{"formula": "CuHg2GaTeS3", "sg": "P1, triclinic", "xc": "LDA", "energy of mixing from CuHg2GaTe4 and CuHg2GaS4 in the I-4 structure [meV/atom]": 22.19}